{"compound": "trigonal LaInGa", "space_group": "P3m1, no. 156", "method": "PBEsol", "lowest ω_opt(Γ) (< 0 if imaginary) [cm^-1]": 65.87}
{"compound": "AcSCl", "space_group": "F-43m", "system": "+0.5% biaxial strain in the (111) plane", "method": "BEEF-vdW", "lowest ω_opt(Γ) (< 0 if imaginary) [cm^-1]": 140.8}
{"compound": "tetragonal CaZr2Ni2", "space_group": "I4/mmm, no. 139", "method": "PBEsol", "lowest ω_opt(Γ) (< 0 if imaginary) [cm^-1]": 115.4}
{"compound": "tetragonal HfTiNbN3", "space_group": "I4mm, no. 107", "system": "at 4.5 GPa", "method": "r2SCAN", "lowest ω_opt(Γ) (< 0 if imaginary) [cm^-1]": 130.6}
{"compound": "rhombohedral BaHfBi2", "space_group": "R-3m, no. 166", "method": "PBEsol", "lowest ω_opt(Γ) (< 0 if imaginary) [cm^-1]": 73.54}
{"compound": "tetragonal GaAl4Sb5", "space_group": "I-4, no. 82", "method": "PBEsol", "lowest ω_opt(Γ) (< 0 if imaginary) [cm^-1]": 71.88}
{"compound": "orthorhombic K2TlCl3", "space_group": "Immm, no. 71", "system": "under biaxial strain of +0.5% in the (100) plane", "method": "SevenNet-0 (machine-learned potential)", "lowest ω_opt(Γ) (< 0 if imaginary) [cm^-1]": 32.95}
{"compound": "monoclinic Ga2Al3O8", "space_group": "C2/m, no. 12", "system": "under biaxial strain of +1% in the (010) plane", "method": "r2SCAN", "lowest ω_opt(Γ) (< 0 if imaginary) [cm^-1]": 162.8}
{"compound": "orthorhombic TaNb3Mo4", "space_group": "Pmmm, no. 47", "system": "+1.6% axial strain along [010] at fixed cross-section", "method": "r2SCAN", "lowest ω_opt(Γ) (< 0 if imaginary) [cm^-1]": 91.84}
{"compound": "cubic Ra2YAsO6", "space_group": "Fm-3m, no. 225", "method": "PET-MAD-S 1.6 (machine-learned potential)", "lowest ω_opt(Γ) (< 0 if imaginary) [cm^-1]": 106.5}
{"compound": "tetragonal NaZnAsO4", "space_group": "I-4, no. 82", "system": "uniaxial strain ε = -1% along [100]", "method": "r2SCAN", "lowest ω_opt(Γ) (< 0 if imaginary) [cm^-1]": 115.4, "mean electronic dielectric constant ε∞": 2.746, "long-wavelength refractive index n∞ averaged over polarisation directions": 1.657}
{"compound": "tetragonal Ga3AlSb4", "space_group": "P-4m2, no. 115", "method": "r2SCAN", "lowest ω_opt(Γ) (< 0 if imaginary) [cm^-1]": 53.03, "direction-averaged lattice contribution to the thermal conductivity at room temperature [W/(m·K)]": 36.83, "lattice thermal conductivity κ⊥ (normal to c) at room temperature [W/(m·K)]": 37.31, "average κL at room temperature (isotopically pure) [W/(m·K)]": 37.59}